Calculations on the (010) surface of BaCaZn [C2/m] (4.4 Å film) with r2SCAN yield a mean density of states in a window of roughly ±0.2 eV centred on E_F of 1.363 states/eV per atom.
With r2SCAN, we obtain for the (001) cubic AuSrP surface [P213] (t_film = 6.5 Å) a surface energy σ of 0.77 J/m².
With r2SCAN, we obtain for a neutral vacant vanadium site (Va_V) in cubic MnCrV2 [Fm-3m] (simulation box of 32 atoms) a mean density of states in a window of roughly ±0.4 eV centred on E_F of 0.816 states/eV per atom.
Calculations on the (001) orthorhombic Pd5CoFe6 surface [Immm] (t_film = 5.6 Å) with r2SCAN yield a surface energy σ of 1.83 J/m².
With r2SCAN, we obtain for the (11-20) rhombohedral HgMgI2 surface [R-3m] (t_film = 10.2 Å) an average nearest-neighbour interatomic distance of 2.901 Å, a geometric slab thickness excluding atomic radii of 8.772 Å and a separation of the closest pair of atoms of 2.706 Å.
Calculations on trigonal ZnCd5S2Se4 [P31m] with B3PW91 yield a computed max. energy gap near E_F of 2.239 eV and a computed highest occupied to lowest unoccupied eigenvalue gap of 2.239 eV.
Calculations on triclinic ZnMg4SSe4 [P1] with PBEsol yield an enthalpy of formation of -1.13 eV/atom.
Calculations on a neutral Cu vacancy (next to 7 Cu, 1 Ni and 4 Pt) in Pt3NiCu4 [Amm2] (32-atom cell) with r2SCAN+rVV10 yield a mean density of states in a window of roughly ±0.4 eV centred on E_F of 0.804 states/eV per atom, a spin polarization ratio near the Fermi energy of -32.19 %, a cell spin magnetic moment of 3.798 μB and a largest local spin magnetic moment μ_spin of 0.775 μB.
With PBEsol, we obtain for the (110) surface of Ti4Fe5Ga [P4/mmm] (4.1 Å film) (remark: doubtful) a mean density of states in a window of roughly ±0.2 eV centred on E_F of 1.280 states/eV per atom, a spin polarization ratio near the Fermi energy of -49.31 % and a largest local spin magnetic moment μ_spin of 1.599 μB.
Calculations on carbon at the boron position (C_B) in tetragonal NiCr2B2 [P4/mbm] (substitution level 1/16) with PBEsol yield a mean density of states in a window of roughly ±0.4 eV centred on E_F of 0.732 states/eV per atom.
With HISS, we obtain for AgAuS2 [C2/m] a computed minimum direct energy gap of 2.011 eV.
Calculations on In5Ga3Se4S4 [P1] with PBE0 yield a computed max. energy gap near E_F of 1.891 eV and a computed highest occupied to lowest unoccupied eigenvalue gap of 1.891 eV.
With r2SCAN, we obtain for cadmium at the aluminum position (Cd_Al) (6-fold site) in monoclinic Al7Ag2CaSr2 [C2/m] (substitution level 1/21) a mean density of states in a window of roughly ±0.4 eV centred on E_F of 0.384 states/eV per atom.
Calculations on a (001) film of WAl (about 12 Å thick ({100} on the underlying cubic axes)) with PBEsol yield a mean density of states in a window of roughly ±0.2 eV centred on E_F of 0.211 states/eV per atom.
Calculations on trigonal AlInPd4La2 [P-3m1] with r2SCAN yield an enthalpy of formation of -0.87 eV/atom.
With r2SCAN+D3(BJ)-ATM, we obtain for the (100) tetragonal InCu2Lu2 surface [P4/mbm] (t_film = 10.9 Å) (remark: doubtful: it includes the strain energy of another functional's geometry) a surface energy σ of 1.67 J/m².
Calculations on tetragonal AuNi2Sc [P4/mmm] with r2SCAN (remark: doubtful) yield a mean density of states in a window of roughly ±0.4 eV centred on E_F of 0.340 states/eV per atom.
Calculations on the (100) surface of Ga2Al3O8 [C2/m] (4.5 Å film) with r2SCAN+D3(BJ) yield a mean density of states in a window of roughly ±0.2 eV centred on E_F of 0.667 states/eV per atom.
With HSE12s+SOC, we obtain for the (010) surface of Ca3PdCu [P21/m] (6.3 Å film) a workfunction of 2.70 eV.
With PBEsol, we obtain for the (010) monoclinic Ta2Se3 surface [P21/m] (t_film = 6.7 Å) a mean density of states in a window of roughly ±0.2 eV centred on E_F of 0.460 states/eV per atom.
With HSE06, we obtain for a neutral vacant cadmium site (Va_Cd) (site 1 of 3) in monoclinic ZnCd3S2Te2 [Pm] (relative to the pure elements, supercell of 32 atoms) (remark: doubtful: it includes the strain energy of another functional's geometry) a defect formation enthalpy ΔH_f of 3.98 eV.
Calculations on nickel at the iron position (Ni_Fe) in tetragonal Al2CoFe [I41/amd] (doped with 12.5% nickel) with r2SCAN (remark: doubtful: the cells may be in different spin or electronic states, so their differences needn't come from the stated change) yield a mean density of states in a window of roughly ±0.4 eV centred on E_F of 0.532 states/eV per atom, a spin polarization ratio near the Fermi energy of -16.74 %, a cell spin magnetic moment of 1.333 μB and a largest local spin magnetic moment μ_spin of 1.363 μB.
Calculations on a sheet of Sc2Sb2Se3Te3 [Cm] (3 layers) with r2SCAN+D3(BJ) yield an energy of cleavage of 0.46 J/m².
With SevenNet-0 (machine-learned potential), we obtain for a neutral Ba vacancy (site 2 of 2) in Ba3Ti2PbO9 [P-3m1] (30-atom cell, from the pure elements) a defect formation enthalpy ΔH_f of 7.82 eV.